First-principles data

At the r2SCAN level, a (010)-oriented HfO₄W surface (Cmmm) (t_film = 6.9 Å) (remark: doubtful: it includes the strain energy of another functional's geometry) shows a surface energy of 1.05 J/m2.
According to PBEsol, a (100)-oriented O₄TiW surface (I-4m2) (t_film = 5.8 Å) has a surface energy of 1.47 J/m2.
According to PBEsol, a (110)-oriented cubic trisodium bismuthide surface (t_film = 16.1 Å) has a surface energy of 0.37 J/m2.
According to PBEsol, the (110) surface of Ni2CuAl (Pmm2) (6.2 Å film) has a surface energy of 1.68 J/m2.
According to PBEsol, a (001)-oriented α-lanthanum carbide surface (t_film = 13.1 Å) has a surface energy of 0.90 J/m2.
According to SCAN, the (001) surface of tetragonal scheelite BiVO4 (I41/a) (5.8 Å film) (remark: doubtful: it includes the strain energy of another functional's geometry) has a surface energy of 0.44 J/m2.
According to MACE-MPA-0 (machine-learned potential), a (010)-oriented MnP₂V surface (Pmn2₁) (t_film = 10.6 Å) has a surface energy of 2.10 J/m2.
According to PBEsol, a (10-10)-oriented AlCd surface (R-3m) (t_film = 5.1 Å) has a surface energy of 0.59 J/m2.
At the revPBE level, a (100)-oriented GeN₂OSi surface (P2₁) (t_film = 14.5 Å) (remark: doubtful: it includes the strain energy of another functional's geometry) shows a surface energy of 1.56 J/m2.
According to PBE, a (11-20)-oriented C₂NbTa surface (P-6m2) (t_film = 5.6 Å) has a surface energy of 2.07 J/m2.
At the PBEsol level, a (11-20)-oriented BiSb₃ surface (R3m) (t_film = 8.7 Å) shows a surface energy of 0.40 J/m2.
According to r2SCAN, a (11-20)-oriented Ga₂NP surface (P3m1) (t_film = 7.0 Å) (remark: doubtful: it includes the strain energy of another functional's geometry) has a surface energy of 0.46 J/m2.
At the PBE level, a (001)-oriented orthorhombic NiSiTi surface (t_film = 3.5 Å) shows a surface energy of 2.29 J/m2.
According to PET-MAD-S 1.6 (machine-learned potential), a (010)-oriented HfSiTa surface (Pnma) (t_film = 7.2 Å) has a surface energy of 2.79 J/m2.
At the SevenNet-l3i5 (machine-learned potential) level, a (110)-oriented NiRu surface (P4/mmm) (t_film = 7.3 Å) shows a surface energy of 2.29 J/m2.
According to MACE-MPA-0+D3(BJ) (machine-learned potential), the (001) surface of Ga2Al2SiO8 (C2/m) (22.4 Å film) has a surface energy of 1.72 J/m2.
According to PBEsol, a (110)-oriented D03 Fe₃Ni surface (t_film = 6.0 Å) has a surface energy of 2.50 J/m2.
According to PBE, a (100)-oriented Bi₂Li₂SSe₃ surface (Imm2) (t_film = 14.0 Å) (remark: doubtful: it includes the strain energy of another functional's geometry) has a surface energy of 0.22 J/m2.
At the rigid-ion Morse (force field) level, a (110)-oriented BaO₂Sr surface (P4/mmm) (t_film = 10.9 Å) shows a surface energy of 0.53 J/m2.
At the r2SCAN level, the (010) surface of NiCuAl2 (Cm) (7.3 Å film) (remark: doubtful: it includes the strain energy of another functional's geometry) shows a surface energy of 1.89 J/m2.
According to PBEsol, the (100) surface of SnBi (I-4m2) (15.5 Å film) has a surface energy of 0.35 J/m2.
According to PET-MAD-S 1.6 (machine-learned potential), the (11-20) surface of InGa2Al2As5 (R3m) (8.1 Å film) has a surface energy of 0.68 J/m2.
At the PW91 level, a (001) slab of karrooite (magnesium dititanate) (t_film = 15.0 Å) (remark: doubtful: it includes the strain energy of another functional's geometry) shows a surface energy of 1.08 J/m2.
According to r2SCAN, the (010) surface of RuVO4 (P21/c) (4.8 Å film) (remark: doubtful: it includes the strain energy of another functional's geometry) has a surface energy of 1.13 J/m2.
At the PET-MAD-S 1.6 (machine-learned potential) level, the (110) surface of TaVRu2 (P4/mmm) (4.1 Å film) shows a surface energy of 2.81 J/m2.
At the r2SCAN+D3(BJ)-ATM level, a (311)-oriented cubic strontium difluoride surface (t_film = 10.6 Å) shows a surface energy of 1.09 J/m2. In experiments on SrF2 (fluorite, Fm-3m), the surface energy is 0.26 J/m² (controlled cleavage).
At the PBE level, a (100)-oriented BaCdFSb surface (P4/nmm) (t_film = 7.0 Å) shows a surface energy of 0.48 J/m2.
According to PET-MAD-S 1.6 (machine-learned potential), a (11-20)-oriented Al₂As₂GaSb surface (P3m1) (t_film = 6.3 Å) has a surface energy of 0.71 J/m2.
At the PET-OMat-S (machine-learned potential) level, a (110)-oriented AgCuNiSn surface (F-43m) (t_film = 8.7 Å) shows a surface energy of 0.78 J/m2.
At the MACE-MPA-0 (machine-learned potential) level, a (100)-oriented Be₂CaGe₂ surface (P4/nmm) (t_film = 3.9 Å) shows a surface energy of 0.82 J/m2.
According to SCC-DFTB (tight binding), a (0001)-oriented hcp elemental silver surface (P6₃/mmc) (t_film = 9.7 Å) has a surface energy of 1.07 J/m2. In experiments on Ag (Fm-3m), the mean surface energy is 1.13 J/m².
At the MACE-MPA-0 (machine-learned potential) level, a (010)-oriented Mo₂NbW₂ surface (Fmmm) (t_film = 4.5 Å) shows a surface energy of 2.67 J/m2.